RaAtF in No. 129 | r2SCAN+rVV10 shifted to the HSE06 gap | n(E ⊥ c) at 589 nm: 2.07 | index of refraction along c at a wavelength of 589 nm: 2.06
K₂SbBr₅ in No. 5 | r2SCAN+rVV10 shifted to the HSE06 gap | real part of the refractive index at 589 nm with the electric field 13° off the a axis: 1.99 | refractive index n for 589 nm light polarised at 19° to the c axis: 2.01 | n (E ∥ b, λ = 589 nm): 2.22
Rb2Ti(BO3)2 in R-3m | r2SCAN shifted to the HSE06 gap | n(E ⊥ c) at 589 nm: 1.93 | index of refraction along c at a wavelength of 589 nm: 1.78
C14H10O4Sn in P-1 | r2SCAN+rVV10 shifted to the HSE06 gap | index of refraction at 589 nm along a principal axis tilted 5° from b: 2.06 | refractive index (589 nm, nearly ⊥ bc plane): 2.12 | refractive index n for 589 nm light polarised almost normal to the a–b plane: 2.23